Ca3Ga2Ge2 (calcium gallium germanide) [#71], (010) surface, 6.7 Å thick film | GGA-PBEsol | surface energy per unit area: 1.04 J m⁻²
NbSe4 (niobium selenide) [#124], (100) surface, 17.6 Å thick film | mBEEF (remark: doubtful: it includes the strain energy of another functional's geometry) | surface energy per unit area: 0.08 J m⁻²
intermetallic MgAg2Cu (110) surface [#225], 11.1 Å thick film | r²SCAN | surface energy per unit area: 1.05 J m⁻²
Ru2CoAl3 [P4/nmm], (100) surface, 8.3 Å film | SevenNet-0 (machine-learned potential) | surface energy per unit area: 2.29 J m⁻²
ordered Sr0.2Ca0.8S (100) surface [#12], 11.6 Å thick film | WC (remark: doubtful: it includes the strain energy of another functional's geometry) | surface energy per unit area: 1.33 J m⁻²
URu2Si2 (uranium ruthenium silicide) [#139], (100) surface, 6.2 Å thick film | SevenNet-l3i5 (machine-learned potential) (remark: not the ground state) | surface energy per unit area: 2.03 J m⁻²
BaAl2Te4 (barium aluminum telluride) [#125], (101) surface, 5.2 Å thick film | r²SCAN | surface energy per unit area: 0.24 J m⁻²
CsLaSTe (11-20) surface [#160], 11.2 Å thick film | optB88-vdW (remark: doubtful: it includes the strain energy of another functional's geometry) | surface energy per unit area: 0.58 J m⁻²
intermetallic LaPtPdAl2 (100) surface [#129], 8.7 Å thick film | PET-MAD-S 1.6 (machine-learned potential) | surface energy per unit area: 1.35 J m⁻²
intermetallic Co3PdNi (001) surface [#63], 6.0 Å thick film | EAM (force field) | surface energy per unit area: 1.71 J m⁻²
RuIr3 [R-3m], (11-20) surface, 6.7 Å film | LDA (remark: doubtful: it includes the strain energy of another functional's geometry) | surface energy per unit area: 3.97 J m⁻²
MoZnInF6 (molybdenum zinc indium fluoride) [#149], (11-20) surface, 8.2 Å thick film | GGA-PBEsol | surface energy per unit area: 0.49 J m⁻²
Ru4AuAl5 [P4/mmm], (110) surface, 6.4 Å film | PET-OMat-S (machine-learned potential) | surface energy per unit area: 1.81 J m⁻²
ordered ScAs0.5Sb0.5 (110) surface [#123], 8.4 Å thick film | WC (remark: doubtful: it includes the strain energy of another functional's geometry) | surface energy per unit area: 0.68 J m⁻²
CrCoP (chromium cobalt phosphide) [#62], (010) surface, 3.5 Å thick film | HSE12 (remark: doubtful: it includes the strain energy of another functional's geometry) | surface energy per unit area: 1.72 J m⁻²
Cs4RhO4 [C2/m], (010) surface, 9.9 Å film | GGA-PBEsol | surface energy per unit area: 0.44 J m⁻²
intermetallic Ta10Nb3 (010) surface [#2], 10.8 Å thick film | r²SCAN+SOC (remark: doubtful: it includes the strain energy of another functional's geometry) | surface energy per unit area: 2.87 J m⁻²
Nb4B2SnAs [P-6m2], (11-20) surface, 5.0 Å film | HSE (remark: doubtful: it includes the strain energy of another functional's geometry) | surface energy per unit area: 2.64 J m⁻²
BaLaAu2Sn2 [P-3m1], (11-20) surface, 7.2 Å film | vdW-DF-C09 (remark: doubtful: it includes the strain energy of another functional's geometry) | surface energy per unit area: 1.13 J m⁻²
MgTi2C [R-3m], (11-20) surface, 4.6 Å film | PET-MAD-S 1.6 (machine-learned potential) | surface energy per unit area: 2.30 J m⁻²
GeMn2SiY (100) surface [#107], 3.9 Å thick film | r²SCAN (remark: doubtful: it includes the strain energy of another functional's geometry) | surface energy per unit area: 1.73 J m⁻²
intermetallic Co2PtNi4 (100) surface [#44], 6.3 Å thick film | EAM (force field) | surface energy per unit area: 2.33 J m⁻²
intermetallic BaIrIn2 (001) surface [#63], 4.0 Å thick film | BEEF-vdW (remark: doubtful: it includes the strain energy of another functional's geometry) | surface energy per unit area: 0.71 J m⁻²
Mg3N2 (magnesium nitride) [#194], (10-10) surface, 6.0 Å thick film | GGA-PBEsol | surface energy per unit area: 1.31 J m⁻²
MgMnF4 [C2/c], (001) surface, 7.3 Å film | r²SCAN+rVV10 (remark: doubtful: it includes the strain energy of another functional's geometry) | surface energy per unit area: 0.79 J m⁻²
intermetallic Ti3Rh4Au (10-10) surface [#166], 6.3 Å thick film | GGA-PBEsol | surface energy per unit area: 2.22 J m⁻²
KHgS (potassium mercury sulfide) [#12], (001) surface, 21.3 Å thick film | GGA-PBEsol | surface energy per unit area: 0.17 J m⁻²
TaCo4Al5 [P4/mmm], (101) surface, 11.1 Å film | GGA-PBEsol | surface energy per unit area: 2.96 J m⁻²
Cd2SnGeAs4 [I-42m], (100) surface, 11.8 Å film | LDA (remark: doubtful: it includes the strain energy of another functional's geometry) | surface energy per unit area: 0.76 J m⁻²
intermetallic Mg3Ga (111) surface [#221], 7.5 Å thick film | r²SCAN | surface energy per unit area: 0.63 J m⁻²
Zr4TiZn [P4/mmm], (110) surface, 6.5 Å film | r²SCAN | surface energy per unit area: 1.59 J m⁻²
Rb2AgCl7 (rubidium silver chloride) [#12], (010) surface, 6.9 Å thick film | HSE | surface energy per unit area: 0.09 J m⁻²